Computed values

Q: What does r²SCAN+D3(BJ) give for SiSe2 (P21/c, monoclinic)?
A: The Γ-point frequency of the computational cell's topmost phonon branch is 483.7 cm⁻¹.

Measurements on TiN (Fm-3m) find a Poisson's ratio of 0.19 (polycrystal, 298 K), a longitudinal speed of sound of 9.4 km/s (Brillouin scattering), a transverse speed of sound of 5.72 km/s (Brillouin scattering) and a Debye temperature of 636 K (B1, calorimetric, computed per mole of metal atoms only, low-temperature specific heat).
Task: estimate the DFT-PBEsol result for TiN.
Answer: Γ-point frequency of the computational cell's topmost phonon branch 565.0 cm⁻¹, Poisson's ratio ν_H in the Hill approximation 0.222, polycrystalline longitudinal elastic wave velocity v_l 10.19 km s⁻¹, transverse acoustic velocity v_T in polycrystalline form 6.090 km s⁻¹ and Θ_D (elastic) 954.1 K

Q: What does DFT-HSE06 give for NaO3At (R3c, rhombohedral)?
A: The Γ-point frequency of the computational cell's topmost phonon branch is 748.1 cm⁻¹.

Q: What does DFT-PBEsol give for GaAg2BTeSe3 (P1, triclinic)?
A: The Γ-point frequency of the computational cell's topmost phonon branch is 556.0 cm⁻¹, the mixing energy relative to Ag2GaBSe4 and Ag2GaBTe4 in the I-4 structure is 6.859 meV atom⁻¹ and the harmonic average of the effective mass of holes over crystal directions is 0.208 m0.

Task: estimate the DFT-r2SCAN result for δ-TiCu (P4/mmm).
Answer: Γ-point frequency of the computational cell's topmost phonon branch 295.3 cm⁻¹

Q: What does SevenNet-l3i5 (machine-learned potential) give for RbNa5H6 (P-62m)?
A: The Γ-point frequency of the computational cell's topmost phonon branch is 990.8 cm⁻¹.

Task: estimate the DFT-PBEsol result for In3P2As (C222, orthorhombic).
Answer: Γ-point frequency of the computational cell's topmost phonon branch 320.1 cm⁻¹

Q: What does MACE-MPA-0 (machine-learned potential) give for NiSc2In2 (Fmmm, orthorhombic) (remark: doubtful: it relaxed to a cell whose proportions differ from the given one's by over 8%)?
A: The Γ-point frequency of the computational cell's topmost phonon branch is 208.1 cm⁻¹.

Task: estimate the DFT-PBEsol result for Ta2O5 (Pmmn, orthorhombic) (-0.8% (100) biaxial strain).
Answer: Γ-point frequency of the computational cell's topmost phonon branch 1009 cm⁻¹, strain energy per atom 2.183 meV atom⁻¹ and average in-plane normal stress (+ tensile, − compressive) -3.392 GPa

Task: estimate the DFT-r2SCAN result for PdKCsI4 (Pmmm, orthorhombic).
Answer: Γ-point frequency of the computational cell's topmost phonon branch 200.2 cm⁻¹

Task: estimate the DFT-r2SCAN result for BiAlO3 (C2/m, monoclinic).
Answer: Γ-point frequency of the computational cell's topmost phonon branch 658.0 cm⁻¹

Task: estimate the DFT-HSE06 result for LaAlS2 (Pmn21).
Answer: Γ-point frequency of the computational cell's topmost phonon branch 419.2 cm⁻¹

Q: What does DFT-r2SCAN give for Bi4TeSO12 (C222, orthorhombic)?
A: The Γ-point frequency of the computational cell's topmost phonon branch is 1050 cm⁻¹.

Q: What does DFT-r2SCAN give for SnCdCuAgSe3S (P1, triclinic)?
A: The Γ-point frequency of the computational cell's topmost phonon branch is 300.6 cm⁻¹ and the mixing energy relative to AgCuCdSnSe4 and AgCuCdSnS4 in the I-4 structure is 1.427 meV atom⁻¹.

Task: estimate the PET-OMat-S (machine-learned potential) result for Hf2NbAu (P4/mmm).
Answer: Γ-point frequency of the computational cell's topmost phonon branch 183.5 cm⁻¹

Q: What does PET-OMat-S+D3(BJ) (machine-learned potential) give for Ga2CoSe4 (I-42m, tetragonal) (+1.5% biaxial strain in (001), no Poisson relaxation)?
A: The Γ-point frequency of the computational cell's topmost phonon branch is 270.4 cm⁻¹, the strain energy per atom is 3.290 meV atom⁻¹ and the average in-plane normal stress (+ tensile, − compressive) is 1.453 GPa.

Task: estimate the DFT-HSE06 result for K2Cd2OSe2 (C2/m).
Answer: Γ-point frequency of the computational cell's topmost phonon branch 579.1 cm⁻¹

Task: estimate the PET-OMat-S (machine-learned potential) result for PdFe2Pt (P4/mmm, tetragonal).
Answer: Γ-point frequency of the computational cell's topmost phonon branch 245.7 cm⁻¹

Q: What does DFT-PBEsol give for CoTaGe (F-43m, cubic)?
A: The Γ-point frequency of the computational cell's topmost phonon branch is 319.7 cm⁻¹.

Q: What does MACE-MPA-0+D3(BJ) (machine-learned potential) give for Al4CS4 (Cmc21, orthorhombic)?
A: The Γ-point frequency of the computational cell's topmost phonon branch is 725.1 cm⁻¹.

Q: What does DFT-HSE06 give for Bi2Mg2RbK (P4mm, tetragonal)?
A: The Γ-point frequency of the computational cell's topmost phonon branch is 250.3 cm⁻¹ and the mixing energy relative to RbMgBi and KMgBi in the P4/nmm structure is 2.052 meV atom⁻¹.

Task: estimate the DFT-r2SCAN result for Ca2SrI6 (P-6, hexagonal).
Answer: Γ-point frequency of the computational cell's topmost phonon branch 131.3 cm⁻¹

Q: What does DFT-HSE06 give for ordered ZnS0.5Se0.5 (Cm, monoclinic)?
A: The Γ-point frequency of the computational cell's topmost phonon branch is 304.1 cm⁻¹.

Task: estimate the DFT-HSE06 result for Sn3Te2I2 (C2/m, monoclinic).
Answer: Γ-point frequency of the computational cell's topmost phonon branch 140.2 cm⁻¹

Q: What does DFT-PBEsol give for TiGeO4 (F-43m, cubic)?
A: The Γ-point frequency of the computational cell's topmost phonon branch is 1028 cm⁻¹.

Task: estimate the DFT-PBEsol result for Al2Pt3La (P6/mmm, hexagonal).
Answer: Γ-point frequency of the computational cell's topmost phonon branch 421.5 cm⁻¹

Task: estimate the r²SCAN+D3(BJ) result for Ga2Se3 (Cmc21).
Answer: Γ-point frequency of the computational cell's topmost phonon branch 287.7 cm⁻¹

Q: What does DFT-PBEsol give for Cd2MgSe3 (Cmc21, orthorhombic)?
A: The Γ-point frequency of the computational cell's topmost phonon branch is 275.5 cm⁻¹ and the mixing energy relative to CdSe and MgSe in the P63mc structure is 2.356 meV atom⁻¹.

Q: What does PET-OMat-S (machine-learned potential) give for GaMnSi (P4/nmm, tetragonal)?
A: The Γ-point frequency of the computational cell's topmost phonon branch is 446.9 cm⁻¹.

Q: What does r²SCAN+D3(BJ) give for Se2I2BrCl (P1, triclinic)?
A: The Γ-point frequency of the computational cell's topmost phonon branch is 350.5 cm⁻¹ and the mixing energy relative to SeICl and SeIBr in the P1 structure is -0.548 meV atom⁻¹.

Q: What does DFT-r2SCAN give for La6N2O2Se3S (Cm)?
A: The Γ-point frequency of the computational cell's topmost phonon branch is 528.4 cm⁻¹ and the mixing energy relative to La3NOS2 and La3NOSe2 in the C2/m structure is 8.083 meV atom⁻¹.

Q: What does SevenNet-l3i5 (machine-learned potential) give for CoCaOS (Cmc21, orthorhombic) (+1.5% [010]/[100] shear strain)?
A: The Γ-point frequency of the computational cell's topmost phonon branch is 412.5 cm⁻¹, the strain energy per atom is 0.307 meV atom⁻¹ and the shear stress is 0.388 GPa.